harmonic transition-state theory on RPBE//rev-vdW-DF2 gives the reaction MoOCl4* → MoOCl3* + Cl* on Si-terminated hexagonal MoSi2(10-11) (remark: it probably has a faster way to split) a lg(k_fwd/s⁻¹) at 200 °C of 11.9, a lg(k_fwd/s⁻¹) at 300 °C of 12.1, a lg(k_fwd/s⁻¹) at 400 °C of 12.3, a log10 of the site-normalized backward rate constant in s⁻¹ at unit coverages, 300 °C of 5.2 and a log10 of the reactive sticking coefficient at 300 °C of 0.0.